Computed values

## Ta3B4 (Immm), Sr substituting for Ta (7-fold site), 1 in 15
DFT-r2SCAN results
substitutional energy: 5.64 eV

## LiAlSi2O6 (C222), Ge substituting for Al, 1 in 4
DFT-HSE06 results
substitutional energy: 6.50 eV

## tetragonal ZnCN<sub>2</sub> (I-42d, tetragonal), substitutional Cd impurity at the Zn site, sublattice concentration 1/12
DFT-PBEsol results
substitutional energy: 0.79 eV

## rhombohedral NaBa<sub>3</sub>BiO<sub>6</sub> (R-3c, rhombohedral), substitutional F impurity at the O site, sublattice concentration 1/24
DFT-HSE06 results
substitutional energy: -1.48 eV

## 1T-NbS<sub>2</sub> (P-3m1, trigonal), substitutional Au impurity at the Nb site, sublattice concentration 1/9
rVV10 results
substitutional energy: 4.32 eV

## A-type Y2O3 (P-3m1), Ba substituting for Y, 1 in 18
PET-OMat-S (machine-learned potential) results
substitutional energy: 4.27 eV

## MgPd9Cu2 (P4/mmm), Ag substituting for Cu, 1 in 8
r2SCAN+SOC results
remark: doubtful: it includes the strain energy of another functional's geometry
substitutional energy: 0.18 eV

## Nb2AlSb3 (P-4m2), Bi substituting for Sb (8-fold site), 1 in 24
AM05 results
remark: doubtful: it includes the strain energy of another functional's geometry
substitutional energy: 1.16 eV

## tetragonal Y<sub>2</sub>Sc<sub>4</sub>Sn<sub>3</sub>O<sub>2</sub> (I4/mmm, tetragonal), substitutional As impurity at the Sn site (8-fold site), sublattice concentration 1/9
r2SCAN+SOC results
remark: doubtful: it includes the strain energy of another functional's geometry
substitutional energy: -1.37 eV

## tetragonal Al<sub>2</sub>BP<sub>2</sub>As (I-4m2, tetragonal), substitutional Sb impurity at the P site, sublattice concentration 1/18
DFT-PBEsol results
substitutional energy: 1.18 eV

## monoclinic HfSi<sub>2</sub> (C2/c, monoclinic), substitutional Ga impurity at the Hf site, sublattice concentration 1/10
DFT-PBEsol results
substitutional energy: 3.99 eV

## HfVF6 (Fm-3m), Nb substituting for V, 1 in 4
DFT (LDA) results
remark: doubtful: it includes the strain energy of another functional's geometry
substitutional energy: 2.01 eV

## tetragonal CaRh<sub>2</sub>Si<sub>2</sub> (I4/mmm, tetragonal), substitutional Ga impurity at the Si site, sublattice concentration 1/10
optB88-vdW results
remark: doubtful: it includes the strain energy of another functional's geometry
substitutional energy: 0.43 eV

## Cd2Zn4STe5 (P1), Al substituting for Zn (site 2 of 4), 1 in 8
DFT-PBEsol results
remark: doubtful
substitutional energy: 0.98 eV

## Sr2IrZn (R3m), Zr substituting for Sr (site 1 of 2), 1 in 14
PET-OMat-S (machine-learned potential) results
substitutional energy: 0.38 eV

## tetragonal Mg<sub>2</sub>Ga<sub>9</sub>Al (P4/mmm, tetragonal), substitutional Zn impurity at the Ga site (site 1 of 4), sublattice concentration 1/18
r2SCAN+D3(BJ) results
remark: doubtful: it includes the strain energy of another functional's geometry
substitutional energy: -0.10 eV